Computed values

(2×1)-reconstructed Si(100) surface with one Si–OH and one Si–H per dimer, all Si–OH on the same side of the row, C atom (in C4H8O; bonded to 3 H and C) of reacted butanal (inserted into a surface Si-Si bond), coverage 0.85 per nm² | HSE06 ΔSCF on r2SCAN+rVV10 geometries (remark: not checked against measurements; other products may be lower) | core-level C 1s binding-energy shift (relative to C bonded to 3 H and C in gaseous butanal): -1.32 eV
hydroxylated monoclinic HfO2(-111), with 2.3 terminal OH and 2.3 bridging OH per nm², C atom (bonded to 3 H and C; one of 3 alike) of intact adsorbed (2,4-dimethylpentadienyl)(ethylcyclopentadienyl)ruthenium, coverage 0.76 per nm² | r2SCAN ΔSCF on r2SCAN+rVV10 geometries (remark: not checked against measurements) | core-level C 1s binding-energy shift (relative to C bonded to 3 H and C in gaseous Ru(EtCp)(dmpd), 1.51 Å from its heavy neighbour): -0.27 eV | initial-state part of the C 1s shift (relative to C bonded to 3 H and C in gaseous Ru(EtCp)(dmpd), 1.51 Å from its heavy neighbour): 0.64 eV | final-state (screening) part of the C 1s shift (relative to C bonded to 3 H and C in gaseous Ru(EtCp)(dmpd), 1.51 Å from its heavy neighbour): -0.91 eV
α-cristobalite SiO2(101) with 4.9 Q³ silanols/nm², C atom (in C3H8AlO2; bonded to 3 H and C; one of 2 alike) of the adsorbed product of the step O-AlMe(OiPr)* + H2O → O-Al(OH)(OiPr)* + CH4 (earlier: AlMe2(OiPr) monomer binds at O-H and loses Me as CH4), coverage 0.61 per nm² | r2SCAN ΔSCF on r2SCAN+rVV10 geometries (remark: not checked against measurements; the product may have lower forms) | core-level C 1s binding-energy shift (relative to C bonded to 3 H and C in gaseous AlMe2(OiPr)): -0.23 eV | initial-state part of the C 1s shift (relative to C bonded to 3 H and C in gaseous AlMe2(OiPr)): 0.25 eV | final-state (screening) part of the C 1s shift (relative to C bonded to 3 H and C in gaseous AlMe2(OiPr)): -0.48 eV
hydroxyl-terminated wurtzite ZnO(0001) with bridging OH at a surface density of 5.6 nm⁻², C atom (in C2H5S; bonded to 2 H, C and S) of reacted EtSH (split into C2H5S (on Zn) and H (on O)), coverage 0.92 per nm² | r2SCAN ΔSCF on r2SCAN+rVV10 geometries (remark: not checked against measurements; the slab has an unscreened polarization field; other products may be lower) | core-level C 1s binding-energy shift (relative to C bonded to 2 H, C and S in gaseous EtSH): -2.66 eV | initial-state part of the C 1s shift (relative to C bonded to 2 H, C and S in gaseous EtSH): -1.19 eV | final-state (screening) part of the C 1s shift (relative to C bonded to 2 H, C and S in gaseous EtSH): -1.47 eV
Ru(0001) with one fcc-bound H atom per top-layer Ru atom, C atom (in C11H24N3Zr, which has no bond to the surface; bonded to 3 H and N; C-N 1.44 Å) of reacted ZrCp(NMe2)3 (turned into C11H24N3Zr (with H from the slab, with no bond to the surface)), coverage 0.99 per nm² | RPBE ΔSCF on r2SCAN+rVV10 geometries (remark: not checked against measurements; other products may be lower; the hole is probably overscreened in this small cell; a charge-transfer final state, so the main line may lie higher) | core-level C 1s binding-energy shift (relative to C bonded to 3 H and N in gaseous ZrCp(NMe2)3, after adding the adsorbate-free surface's work function): 0.48 eV
bare non-crystalline InGaZnO4, C atom (bonded to 3 H and C; 0.6 Å above the adsorbate-free surface's top heavy atom; one of 2 alike) of intact adsorbed AlEt3, coverage 0.86 per nm² | r2SCAN ΔSCF on r2SCAN+rVV10 geometries (remark: not checked against measurements; one small patch, and a learned potential made the glass; at best metastable, as a reacted form is lower) | core-level C 1s binding-energy shift (relative to C bonded to 3 H and C in gaseous AlEt3): -0.62 eV | initial-state part of the C 1s shift (relative to C bonded to 3 H and C in gaseous AlEt3): 0.58 eV | final-state (screening) part of the C 1s shift (relative to C bonded to 3 H and C in gaseous AlEt3): -1.20 eV
bare (110)-oriented tungsten surface, C atom (in C2H5; bonded to 3 H and C, and to W of the surface) of reacted EtI (split into C2H5 (on W) and I (on W)), coverage 0.88 per nm² | r2SCAN ΔSCF on r2SCAN+rVV10 geometries (remark: not checked against measurements; other products may be lower) | core-level C 1s binding-energy shift (relative to C bonded to 3 H and C in gaseous EtI, after adding the adsorbate-free surface's work function): -0.98 eV | initial-state part of the C 1s shift (relative to C bonded to 3 H and C in gaseous EtI, after adding the adsorbate-free surface's work function): 1.99 eV | final-state (screening) part of the C 1s shift (relative to C bonded to 3 H and C in gaseous EtI, after adding the adsorbate-free surface's work function): -2.97 eV
NH2/NH-terminated β-Si3N4(0001) with 6.0 NH2 nm⁻² and 6.0 NH nm⁻², C atom (bonded to H, 2 C and Mg; one of 7 alike) of intact adsorbed MgCp2, coverage 0.67 per nm² | r2SCAN ΔSCF on r2SCAN+rVV10 geometries (remark: not checked against measurements; partly dissociated, with a bond stretched by over 18%) | core-level C 1s binding-energy shift (relative to C bonded to H, 2 C and Mg in gaseous MgCp2): -1.97 eV | initial-state part of the C 1s shift (relative to C bonded to H, 2 C and Mg in gaseous MgCp2): -1.09 eV | final-state (screening) part of the C 1s shift (relative to C bonded to H, 2 C and Mg in gaseous MgCp2): -0.88 eV